{"formula": "tetragonal Hf4GeSi", "sg": "P4/mcc", "case": "(101) surface, 10.2 Å slab", "xc": "r2SCAN+rVV10+SOC", "work function [eV]": 3.6}
{"formula": "trigonal SrNi2F6", "sg": "P-31m", "case": "Pt incorporated on the Ni sublattice (Pt_Ni), 1/6 substitution", "xc": "AM05+U", "net spin moment of the cell [μB]": 8, "largest spin moment on one atom [μB]": 1.853}